Computed values

rev-vdW-DF2 gives Co(tmeda)(CH3)Cl adsorbed on Co(0001) (tmeda: tetramethylethylenediamine) (remark: some starts fell apart, so it may be short-lived) a Co–Cl bond distance in the adsorbate of 2.32 Å.

rev-vdW-DF2 gives adsorbed Co(C₂H₅)Cl on Al/Co-terminated CoAl(110) (remark: the program warned about an electronic state) a Co–Cl bond distance in the adsorbate of 2.26 Å.